ZrNb3Ru4 [Pmmm] by r2SCAN -> interband ε2 (3 eV) 29, interband ε2 (5 eV) 17
Ba3NdInS6 [R-3c] by r2SCAN+rVV10 -> formation energy -2.13 eV/atom
In3Te4 [C2/m] by r2SCAN+rVV10 -> permittivity at 633 nm (ε1) 7.1, permittivity at 633 nm (ε2) 12
palmierite (potassium lead sulfate) by r2SCAN -> electron mass (in the ab plane) 1.0 m_e, electron mass (along c) 1.6 m_e